Calculated properties

According to TASK on r2SCAN+rVV10 geometries, a metal-ferroelectric-metal stack of (001)-oriented P4mm PbZr₀.₅Ti₀.₅O₃ and Al(001) electrodes at zero bias (17 cation planes thick, ending in (Zr,Ti)O2, ordered alloy, fcc Al strained to fit the film, abrupt single-domain model) (remark: the same calculation in HSE06 missed its lab check; carriers spilled into the film in r2SCAN+rVV10, so barriers and fields reflect a pinned band edge, not the interface) has a φ_Bn at the interface where P points from the electrode into the film of -0.28 eV, an electron Schottky barrier height with polarization pointing toward the interface of 0.87 eV, a hole barrier height for polarization directed away from the interface of 3.68 eV and a hole SBH at the interface on the head side of the polarization vector of 2.53 eV.
At the PBEsol on r2SCAN+rVV10 geometries level, a shorted MIM capacitor with a wurtzite Al₀.₆₇Sc₀.₃₃N(0001) dielectric and Pd(111) electrodes (8 cation planes thick, ordered alloy with zigzag chains of the rarer cation, fcc Pd strained to fit the film, abrupt single-domain model) (remark: the same calculation in HSE06 missed its lab check) shows a φ_Bn at the interface where P points from the electrode into the film of 1.71 eV, an electron Schottky barrier height with polarization pointing toward the interface of 1.47 eV, a hole barrier height for polarization directed away from the interface of 1.03 eV and a hole SBH at the interface on the head side of the polarization vector of 1.27 eV.
According to LDA on r2SCAN+rVV10 geometries, a shorted capacitor of tetragonal (P4mm) BaTiO3 (001) between Ag(001) electrodes (16 cation planes thick, ending in TiO2 below and BaO above, fcc Ag strained to fit the film, abrupt single-domain model, polarized toward the top interface) (remark: the same calculation in HSE06 missed its lab check; carriers spilled into the film in r2SCAN+rVV10, so barriers and fields reflect a pinned band edge, not the interface) has a φ_Bn at the interface where P points from the electrode into the film of -0.12 eV, an electron Schottky barrier height with polarization pointing toward the interface of -0.12 eV, a hole barrier height for polarization directed away from the interface of 1.90 eV and a hole SBH at the interface on the head side of the polarization vector of 1.89 eV.
According to PBEsol on r2SCAN+rVV10 geometries, a shorted FeCAP made of (111)-oriented Pca21 Hf₀.₅Zr₀.₅O₂ and Ru(0001) electrodes (6 cation planes thick, ordered alloy, hcp Ru strained to fit the film, abrupt single-domain model, polarization counted from cubic fluorite, with Nb in place of all the outermost cations and 1/2 O added for each outermost cation at its top interface, polarized away from the top interface) (remark: the same calculation in HSE06 missed its lab check) has a φ_Bn at the interface where P points from the electrode into the film of 1.23 eV, an electron Schottky barrier height with polarization pointing toward the interface of 1.75 eV, a hole barrier height for polarization directed away from the interface of 2.77 eV and a hole SBH at the interface on the head side of the polarization vector of 2.25 eV.
At the PBEsol on r2SCAN+rVV10 geometries level, a shorted capacitor of tetragonal (P4mm) BaTiO3 (001) between NiO2-ended LaNiO3(001) electrodes (17 cation planes thick, ending in BaO, cubic perovskite LaNiO3 strained to fit the film, abrupt single-domain model) (remark: the same calculation in HSE06 missed its lab check; sensitive to spin; a band edge is near the Fermi level in r2SCAN+rVV10, so carriers may spill into the film) shows a φ_Bn at the interface where P points from the electrode into the film of 1.66 eV, an electron Schottky barrier height with polarization pointing toward the interface of 1.15 eV, a hole barrier height for polarization directed away from the interface of 0.14 eV and a hole SBH at the interface on the head side of the polarization vector of 0.66 eV.
At the r2SCAN+rVV10 level, a shorted capacitor of polar (Pca21) Hf0.5Zr0.5O2 (001) between W(001) electrodes (8 cation planes thick, ordered alloy, bcc W strained to fit the film, abrupt single-domain model, polarization counted from cubic fluorite) (remark: the same calculation in HSE06 missed its lab check; the electrode is strained by up to 5.2%) shows a φ_Bn at the interface where P points from the electrode into the film of 1.42 eV, an electron Schottky barrier height with polarization pointing toward the interface of 1.62 eV, a hole barrier height for polarization directed away from the interface of 3.18 eV and a hole SBH at the interface on the head side of the polarization vector of 2.98 eV.
According to LDA on r2SCAN+rVV10 geometries, a wurtzite AlN(0001) capacitor with Hf(0001) electrodes under short-circuit boundary conditions (8 cation planes thick, hcp Hf strained to fit the film, single domain) (remark: the same calculation in HSE06 missed its lab check; an interface reacted) has a φ_Bn at the interface where P points from the electrode into the film of 2.01 eV, an electron Schottky barrier height with polarization pointing toward the interface of 2.40 eV, a hole barrier height for polarization directed away from the interface of 2.32 eV and a hole SBH at the interface on the head side of the polarization vector of 1.94 eV.
According to TASK on r2SCAN+rVV10 geometries, a shorted capacitor of tetragonal (P4mm) PbTiO3 (001) between Ir(001) electrodes (17 cation planes thick, ending in PbO, fcc Ir strained to fit the film, abrupt single-domain model) (remark: the same calculation in HSE06 missed its lab check) has a φ_Bn at the interface where P points from the electrode into the film of 1.03 eV, an electron Schottky barrier height with polarization pointing toward the interface of 1.19 eV, a hole barrier height for polarization directed away from the interface of 1.54 eV and a hole SBH at the interface on the head side of the polarization vector of 1.37 eV.